Simulation summary

Compound & Case & Method & Remark & Lower limit of log10(uptake rate on oxidized W / uptake rate on SiOCH) at 150 °C & log10(r$_{ox}$-W/r_SiOCH) upper bound (150 °C) \\
\hline
amorphous WO3 with 4.1 OH per nm² (a model of tungsten's native oxide) versus methylated amorphous SiO2 (a model of SiOCH), with 2.8 Si-CH3 and 1.4 OH per nm² & initial uptake of bis(ethylcyclopentadienyl)ruthenium after the inhibitor trimethoxy(propyl)silane (100 Pa; a full layer wherever it stays), precursor partial pressure 10 Pa & transition-state theory on r2SCAN+rVV10 (no better than guessing on published processes) & this method missed its lab check on sticking probabilities; first steps on ideal surfaces, not a film's selectivity; one patch of a glass that a learned potential made; the limits are for a further step that takes 1 s or no time; the slab may have a lower form; this approach missed its lab check on selectivity; uptake on SiOCH may be too high; uptake on oxidised W is rough & -17.3 & -13.4 \\